First-principles data

reactant complex of the gas-phase abstraction Rh(acac)(cod) + H → Rh(cyclo[CH2CH2CHCHCH2CHCHCH])(acac) + H2, doublet; acac: acetylacetonate, cod: 1,5-cyclooctadiene | ωB97X-D3(BJ) | C-H bond length (bond that breaks during the reaction): 1.10 Å | Mayer bond order for the carbon–hydrogen bond that undergoes cleavage in the reaction: 0.94 | interatomic distance for the H-H bond made in the reaction: 2.47 Å | H–H Mayer bond order (bond formed in the reaction): 0.00
the gas-phase abstraction Co(tmeda)Cl2 + CH3 → Co(CH3N(CH3)CH2CHN(CH3)CH3)Cl2 + CH4, tmeda: tetramethylethylenediamine | ωB97X-D3(BJ) | interatomic distance R(C-H) of the newly created bond in the second product: 1.10 Å | MBO(C–H) for the new bond in the second product: 1.00 | q(C) (Hirshfeld, second product): -0.17 e
reactant complex of the gas-phase abstraction Ni(EtCp)2 + H → Ni(cyclo[C(CH2CH2)CHCHCHCH])(EtCp) + H2, doublet spin state | ωB97X-D3(BJ) | C-H bond length (bond that breaks during the reaction): 1.10 Å | Mayer bond order for the carbon–hydrogen bond that undergoes cleavage in the reaction: 0.96 | interatomic distance for the H-H bond made in the reaction: 2.80 Å | H–H Mayer bond order (bond formed in the reaction): 0.00
reactant complex of the gas-phase abstraction Rh(acac)(cod) + OH → Rh(cyclo[CH2CH2CHCHCH2CHCHCH])(acac) + H2O, doublet; acac: acetylacetonate, cod: 1,5-cyclooctadiene | ωB97X-D3(BJ) | C-H bond length (bond that breaks during the reaction): 1.10 Å | Mayer bond order for the carbon–hydrogen bond that undergoes cleavage in the reaction: 0.94 | O-H bond distance (bond that forms during the reaction): 3.96 Å | MBO of the O–H bond that forms in the reaction: 0.00
intermediate of the gas-phase oxidative addition Ir(acac)(CO) + CH4 → IrH(acac)(CH3)(CO), singlet, with both the old and the new bonds; acac: acetylacetonate | ωB97X-D3(BJ) | C-H bond length (bond that breaks during the reaction): 1.19 Å | Mayer bond order for the carbon–hydrogen bond that undergoes cleavage in the reaction: 0.69 | Ir-C bond distance (bond that forms during the reaction): 2.34 Å | MBO of the Ir–C bond that forms in the reaction: 0.36 | Ir-H bond distance (bond that forms during the reaction): 1.75 Å | MBO of the Ir–H bond that forms in the reaction: 0.35
vapor-phase abstraction reaction of SiH3N(CH3)2 with hydrogen atoms producing SiH3N(CH2)(CH3) and H2 | ωB97X-D3(BJ) | distance between the C and H atoms of the reacting bond in the first reactant: 1.11 Å | C-H Mayer BO (reacting bond, reactant 1): 0.96 | Hirshfeld partial charge on C at the reaction center of the first reactant: -0.06 e
transition state for the gas-phase abstraction reaction Al(CH3)3 + H → Al(CH2)(CH3)2 + H2, doublet pathway | ωB97X-D3(BJ) | breaking C–H bond length: 1.34 Å | C-H Mayer bond order (breaking bond): 0.49 | forming-bond distance r(H–H): 0.97 Å | Mayer bond order of the forming H-H bond: 0.45
the reactant complex of the gas-phase abstraction Ru(C2H5)Cp(CO)2 + OH → Ru(CH3CH)Cp(CO)2 + H2O, doublet | ωB97X-D3(BJ) | C-H bond length (bond that breaks during the reaction): 1.11 Å | Mayer bond order for the carbon–hydrogen bond that undergoes cleavage in the reaction: 0.92 | O-H bond distance (bond that forms during the reaction): 2.74 Å | MBO of the O–H bond that forms in the reaction: 0.00
gaseous CHClBr2⁻, doublet, in loosely held pieces, anion of: dibromochloromethane | ωB97X-D3(BJ) | C–H distance: 1.098 Å | C–Cl distance: 1.702 Å | smallest C–Br separation: 1.865 Å
the transition state of the gas-phase abstraction Ru(EtCp)(dmpd) + CH3 → Ru(cyclo[C(CH2CH2)CHCHCHCH])(dmpd) + CH4, doublet path; dmpd: 2,4-dimethylpentadienyl | ωB97X-D3(BJ) | breaking C–H bond length: 1.33 Å | C-H Mayer bond order (breaking bond): 0.52 | forming C–H bond length: 1.36 Å | MBO(C···H) for the bond being formed: 0.55
transition state of the gas-phase abstraction Ru(C2H5)Cp(CO)2 + CH3 → Ru(C2H4)Cp(CO)2 + CH4, doublet pathway | ωB97X-D3(BJ) | breaking C–H bond length: 1.29 Å | C-H Mayer bond order (breaking bond): 0.58 | forming C–H bond length: 1.42 Å | MBO(C···H) for the bond being formed: 0.48
gas-phase abstraction Ni(acac)2 + OH → Ni(CH3C(O)CHC(CH2)O)(acac) + H2O, acac: acetylacetonate | ωB97X-D3(BJ) (remark: a ground state's spin is unsure) | distance between the C and H atoms of the reacting bond in the first reactant: 1.10 Å | C-H Mayer BO (reacting bond, reactant 1): 0.96 | Hirshfeld atomic charge on nickel in reactant 1: 0.42 e | Hirshfeld partial charge on C at the reaction center of the first reactant: -0.12 e
transition state of the gas-phase abstraction Mo(PhEt)2 + OH → Mo(cyclo[C(CHCH3)CHCHCHCHCH])(PhEt) + H2O, doublet path; PhEt: ethylbenzene | ωB97X-D3(BJ) | breaking C–H bond length: 1.29 Å | C-H Mayer bond order (breaking bond): 0.56 | forming O–H bond length: 1.35 Å | MBO(O···H) for the bond being formed: 0.42
TS for the abstraction Ga(CH3)3 + OH → Ga(CH2)(CH3)2 + H2O in the gas phase, doublet pathway | ωB97X-D3(BJ) | breaking C–H bond length: 1.39 Å | C-H Mayer bond order (breaking bond): 0.50 | forming O–H bond length: 1.27 Å | MBO(O···H) for the bond being formed: 0.42
transition state for gas-phase oxidative addition of CH4 to PtCl2(CO)2 to give PtH(CH3)Cl2(CO)2, on the singlet potential energy surface | ωB97X-D3(BJ) | breaking C–H bond length: 1.45 Å | C-H Mayer bond order (breaking bond): 0.44 | forming Pt–C bond length: 2.19 Å | MBO(Pt···C) for the bond being formed: 0.55 | forming Pt–H bond length: 1.62 Å | MBO(Pt···H) for the bond being formed: 0.54
gas-phase abstraction Ru(PhEt)(chd) + CH3 → Ru(cyclo[C(CH2CH2)CHCHCHCHCH])(chd) + CH4, PhEt: ethylbenzene, chd: 1,3-cyclohexadiene | ωB97X-D3(BJ) | distance between the C and H atoms of the reacting bond in the first reactant: 1.10 Å | C-H Mayer BO (reacting bond, reactant 1): 0.97 | Hirshfeld atomic charge on ruthenium in reactant 1: 0.32 e | Hirshfeld partial charge on C at the reaction center of the first reactant: -0.12 e
gas-phase abstraction Ir(EtCp)(chd) + OH → Ir(cyclo[C(CHCH3)CHCHCHCH])(chd) + H2O, chd: 1,3-cyclohexadiene | ωB97X-D3(BJ) | distance between the C and H atoms of the reacting bond in the first reactant: 1.10 Å | C-H Mayer BO (reacting bond, reactant 1): 0.94 | Hirshfeld atomic charge on iridium in reactant 1: 0.15 e | Hirshfeld partial charge on C at the reaction center of the first reactant: -0.07 e
reactant complex of the gas-phase abstraction Ni(dmap)2 + OH → Ni(CH3N(CH3)CHCH(CH3)O)(dmap) + H2O, doublet; dmap: 1-dimethylamino-2-propoxide | ωB97X-D3(BJ) | C-H bond length (bond that breaks during the reaction): 1.10 Å | Mayer bond order for the carbon–hydrogen bond that undergoes cleavage in the reaction: 0.89 | O-H bond distance (bond that forms during the reaction): 2.47 Å | MBO of the O–H bond that forms in the reaction: 0.00
gas-phase abstraction Rh(acac)(cod) + H → Rh(CH3C(O)CHC(CH2)O)(cod) + H2, acac: acetylacetonate, cod: 1,5-cyclooctadiene | ωB97X-D3(BJ) | distance between the C and H atoms of the reacting bond in the first reactant: 1.10 Å | C-H Mayer BO (reacting bond, reactant 1): 0.96 | Hirshfeld atomic charge on rhodium in reactant 1: 0.34 e | Hirshfeld partial charge on C at the reaction center of the first reactant: -0.12 e
reactant complex of the gas-phase abstraction Ir(MeCp)(chd) + NH2 → Ir(cyclo[C(CH2)CHCHCHCH])(chd) + NH3, doublet; chd: 1,3-cyclohexadiene | ωB97X-D3(BJ) | C-H bond length (bond that breaks during the reaction): 1.10 Å | Mayer bond order for the carbon–hydrogen bond that undergoes cleavage in the reaction: 0.96 | N-H bond distance (bond that forms during the reaction): 2.61 Å | MBO of the N–H bond that forms in the reaction: 0.00
reactant complex of the gas-phase abstraction Ir(EtCp)(chd) + OH → Ir(cyclo[CH2CHCHCHCHCH])(EtCp) + H2O, doublet; chd: 1,3-cyclohexadiene | ωB97X-D3(BJ) | C-H bond length (bond that breaks during the reaction): 1.10 Å | Mayer bond order for the carbon–hydrogen bond that undergoes cleavage in the reaction: 0.92 | O-H bond distance (bond that forms during the reaction): 2.36 Å | MBO of the O–H bond that forms in the reaction: 0.00
reactant complex of the gas-phase abstraction Cu(dmap)2 + H → Cu(CH3N(CH2)CH2CH(CH3)O)(dmap) + H2, singlet; dmap: 1-dimethylamino-2-propoxide | ωB97X-D3(BJ) | C-H bond length (bond that breaks during the reaction): 1.10 Å | Mayer bond order for the carbon–hydrogen bond that undergoes cleavage in the reaction: 0.95 | interatomic distance for the H-H bond made in the reaction: 2.31 Å | H–H Mayer bond order (bond formed in the reaction): 0.00
the transition state of the gas-phase abstraction Ga(CH3)3 + Cl → Ga(CH2)(CH3)2 + HCl, doublet path | ωB97X-D3(BJ) | breaking C–H bond length: 1.50 Å | C-H Mayer bond order (breaking bond): 0.34 | forming Cl–H bond length: 1.46 Å | MBO(Cl···H) for the bond being formed: 0.62
entrance-channel complex of the gas-phase Ga(CH3)3 + OH → Ga(CH2)(CH3)2 + H2O abstraction, doublet spin state | ωB97X-D3(BJ) | C-H bond length (bond that breaks during the reaction): 1.09 Å | Mayer bond order for the carbon–hydrogen bond that undergoes cleavage in the reaction: 0.96 | O-H bond distance (bond that forms during the reaction): 3.02 Å | MBO of the O–H bond that forms in the reaction: 0.00